First-principles data

| crystal | symmetry | system | functional | remark | result |
|---|---|---|---|---|---|
| Cu2Mg2SiGeO8 | Imm2, #44 | biaxial ε_∥ = +2.4%, (100) plane | PBEsol | - | longest distance from Si to its first shell of neighbours 1.685 Å; strain normal to the (100) plane -1.873 % |
| Hf3SiO8 | Immm, #71 | biaxial ε_∥ = -1.5%, (100) plane | r2SCAN | - | longest distance from Si to its first shell of neighbours 1.881 Å; strain normal to the (100) plane 0.919 % |
| BaSi6N8 | Imm2, #44 | biaxial ε_∥ = +1%, (100) plane | r2SCAN | - | longest distance from Si to its first shell of neighbours 1.767 Å; strain normal to the (100) plane -0.595 % |
| GeSi2O6 | C222, #21 | biaxial ε_∥ = +1.6%, (010) plane | PBEsol | - | longest distance from Si to its first shell of neighbours 1.633 Å; strain normal to the (010) plane -2.067 % |
| GeSi3 | Cm | +0.75% uniaxial strain along [100] | PBEsol | - | longest distance from Si to its first shell of neighbours 2.424 Å; mean transverse strain -0.162 % |
| GeSi9 | Cm | at 3 GPa | PBEsol | - | longest distance from Si to its first shell of neighbours 2.380 Å; change in volume -3.025 % |
| FeB-type hafnium monosilicide | Pnma, #62 | biaxial ε_∥ = -2%, (001) plane | PBE | - | longest distance from Si to its first shell of neighbours 2.869 Å; strain normal to the (001) plane 1.095 % |
| ZnCdSi | P-6m2, #187 | pressure: 12 GPa | PBE | doubtful | longest distance from Si to its first shell of neighbours 2.453 Å |
| WNbSi4 | C2/m, #12 | biaxial ε_∥ = +0.75%, (100) plane | PBE | - | longest distance from Si to its first shell of neighbours 2.723 Å; strain normal to the (100) plane -0.300 % |
| SrTiSi2 | Pmc21 | at 4 GPa | PBEsol | - | longest distance from Si to its first shell of neighbours 2.607 Å; change in volume -6.468 % |
| ZrSiC2 | Cm | -2% uniaxial strain along [001] | PBE | - | longest distance from Si to its first shell of neighbours 2.023 Å; mean transverse strain 0.375 % |
| jadeite (AlNaSi2O6) | C2/c, #15 | biaxial ε_∥ = +0.75%, (001) plane | r2SCAN | - | longest distance from Si to its first shell of neighbours 1.644 Å; strain normal to the (001) plane -0.363 % |
| SiGe | C2/c, #15 | pressure: 1.5 GPa | r2SCAN | - | longest distance from Si to its first shell of neighbours 2.388 Å; change in volume -1.692 % |
| SnSi5C4Ge2 | Cm | +2.25% biaxial strain in the (010) plane | r2SCAN | - | longest distance from Si to its first shell of neighbours 2.303 Å; strain normal to the (010) plane -1.466 % |
| Ge3Si5 | Pmm2, #25 | - | PBEsol | - | longest distance from Si to its first shell of neighbours 2.405 Å |
| B20 nickel monosilicide | - | biaxial ε_∥ = +2%, (001) plane | PBE | doubtful | longest distance from Si to its first shell of neighbours 2.498 Å |
| HfY2SiO7 | Cm, #8 | -0.5% [001] uniaxial strain | LDA | - | longest distance from Si to its first shell of neighbours 1.668 Å; mean transverse strain 0.160 % |
| Ni2PdPtSi4 | Pm, #6 | biaxial ε_∥ = -2.4%, (010) plane | PBE | - | longest distance from Si to its first shell of neighbours 2.649 Å; strain normal to the (010) plane 3.515 % |
| Al2Y2GeSi | C2/m, #12 | biaxial ε_∥ = +1.5%, (100) plane | PBE | - | longest distance from Si to its first shell of neighbours 3.068 Å; strain normal to the (100) plane -0.531 % |
| WTaSi4 | C2/m, #12 | biaxial ε_∥ = +1.2%, (010) plane | PBE | - | longest distance from Si to its first shell of neighbours 2.716 Å; strain normal to the (010) plane -0.927 % |
| Ir2PtNiSi4 | Pm | -1.2% uniaxial strain along [100] | PBE | - | longest distance from Si to its first shell of neighbours 2.809 Å; mean transverse strain 0.385 % |
| GeSi4 | C2/m, #12 | +3% [010] uniaxial strain | PBE | - | longest distance from Si to its first shell of neighbours 2.437 Å; mean transverse strain -0.597 % |
| HfSi2O6 | C222, #21 | pressure: 12 GPa | PBE | - | longest distance from Si to its first shell of neighbours 1.603 Å; change in volume -12.33 % |
| Ni3CoGe2Si2 | Pm, #6 | biaxial ε_∥ = +0.8%, (010) plane | PBE | - | longest distance from Si to its first shell of neighbours 2.791 Å; strain normal to the (010) plane -1.308 % |